DFT results

| Compound | Space group | Theory | Rigidity modulus [GPa] | Modulus of elasticity [GPa] |
|---|---|---|---|---|
| W$_4$As | No. 129 | DFT (r2SCAN) | 49 | 127 |
| Y$_2$HfN$_3$ | No. 12 | DFT (r2SCAN) | 151 | 364 |
| Li2AuSc2O4Cl | R-3m | DFT (r2SCAN) | 36 | 96 |
| Ni$_3$Cu$_2$Al$_5$ | No. 123 | DFT (r2SCAN) | 79 | 205 |
| TiMoN$_2$ | No. 194 | DFT (r2SCAN) | 161 | 415 |
| RbBa$_7$Sc$_4$Nb$_4$O$_{24}$ | No. 115 | DFT (r2SCAN) | 95 | 237 |
| CaHgSn$_2$P$_2$ | No. 164 | DFT (r2SCAN) | 18 | 44 |
| HfPt2Zn | Pmmn | DFT (r2SCAN) | 64 | 172 |
| Mn$_3$Pd$_6$Sn | No. 12 | DFT (r2SCAN) | 60 | 160 |
| Y$_7$TiGeW$_7$O$_{32}$ | No. 1 | r2SCAN+U | 68 | 177 |
| BeHfTe | Cmcm | r2SCAN+rVV10 | 39 | 95 |
| Tl$_3$BiSe$_3$ | No. 160 | DFT (r2SCAN) | 7 | 18 |
| Y$_{12}$Hf$_{15}$N$_{28}$ | No. 160 | DFT (r2SCAN) | 159 | 385 |
| ordered La$_3$AsTe$_{1.5}$Se$_{0.5}$ | No. 12 | r2SCAN+rVV10 | 36 | 91 |
| Y$_6$N$_5$ | No. 12 | r2SCAN+rVV10 | 104 | 251 |
| Mg3ZnSe4 | I-42m | r2SCAN+rVV10 | 19 | 52 |
| WCo4GeB2 | I4/mcm | DFT (r2SCAN) | 77 | 204 |
| ordered WSe$_{0.5}$S$_{1.5}$ | No. 194 | DFT (r2SCAN) | 30 | 73 |
| ordered CoSe$_{0.375}$S$_{1.625}$ | No. 146 | DFT (r2SCAN) | 61 | 154 |
| In$_2$HfO$_5$ | No. 63 | DFT (r2SCAN) | 55 | 148 |
| LiIn$_2$Al$_2$As$_3$Te$_2$ | No. 119 | r2SCAN+rVV10 | 22 | 57 |
| La2Zr4Ti2N9 | C2/m | DFT-PBEsol | 117 | 292 |
| Mo$_2$NiPt$_3$ | No. 47 | DFT (r2SCAN) | 134 | 347 |
| D019 YAl$_3$ | - | DFT (r2SCAN) | 44.9 | 112 |
| Sc$_3$SbTe | No. 129 | DFT (r2SCAN) | 40 | 100 |
| Mn$_4$GeSb | No. 99 | DFT (r2SCAN) | 34 | 87 |
| Ni2Ir | Cmcm | DFT (r2SCAN) | 94 | 250 |
| ZrAl$_2$Ge | No. 139 | DFT (r2SCAN) | 51 | 131 |
| LiY$_9$C$_6$ | No. 162 | DFT (r2SCAN) | 23 | 59 |
| Hf$_9$Al$_8$B$_{12}$ | No. 164 | DFT (r2SCAN) | 114 | 275 |
| LiSrOF | No. 62 | DFT (r2SCAN) | 46 | 115 |
| Zn15PtTe16 | I-42m | r2SCAN+rVV10 | 23 | 60 |